{"formula": "amorphous SiO2 with 4.1 OH per nm²", "case": "reaction Mo(CO)6 → Mo(CO)5* + CO at a full inhibitor layer of 1,2,4-triazole (bound by triazole + OH* → C2H2N3* + H2O; 3.4 per nm²), less one molecule per cell,, 1.45 nm² cell", "xc": "HSE06-D3(BJ)//r2SCAN+rVV10", "remark": "not checked against measurements; one patch of a glass that a learned potential made; the slab has a lower form", "energy of the transition state with respect to the separated reactants [eV]": 0.97, "transition-state energy relative to the adsorbed state [eV]": 1.70, "ΔE_TS, inhibited minus uninhibited surface, each at its best site [eV]": 0.71, "energy of the adsorbed products relative to the separated reactants [eV]": 0.58, "net reaction energy with reactants and products at infinite separation [eV]": 0.94}